Calculations on a 2D sheet of ordered In$_{0.5}$Ga$_{0.5}$Se (P6$_3$mc, hexagonal) (2 layers) with HSE06@PBE yield a calculated bandgap of 1.68 eV.